Crystal; Symmetry; Theory; Result
Cs₄OIBr; P2₁/m; r2SCAN+rVV10; "mean Bader basin volume (Cs) 41.7 Å³; mean Bader basin volume (O) 21.3 Å³; mean Bader basin volume (I) 63.5 Å³; mean Bader basin volume (Br) 45.7 Å³"
La₄YS₅; I4/m; DFT (r2SCAN); elastic constant (C16) 31.3 GPa
Ni(BF₄)F; C2/c; r2SCAN+U; mean spins with what they induce (Ni) 2 μB
RbTlBiBr₆; P312; r2SCAN+rVV10; "calculated least direct gap 0.40 eV; calculated band gap with spin-orbit coupling 0.23 eV"
Cu₂V₂O₇; C2/c; r2SCAN+U; energy of formation -1.73 eV/atom
Sr2Zn3In; Fmmm; DFT (r2SCAN); "interband ε2 (0.5 eV) 75; interband ε2 (0.75 eV) 32; interband ε2 (1 eV) 27; interband ε2 (1.25 eV) 25; interband ε2 (1.5 eV) 19; interband ε2 (2 eV) 5.6"
RbKPdAs; Ama2; r2SCAN+rVV10; "mean Bader basin volume (Rb) 27.4 Å³; mean Bader basin volume (K) 22.3 Å³; mean Bader basin volume (Pd) 29.2 Å³; mean Bader basin volume (As) 35.6 Å³"
Ca₃Zn₈; Immm; DFT (r2SCAN); volume 20.3 Å³/atom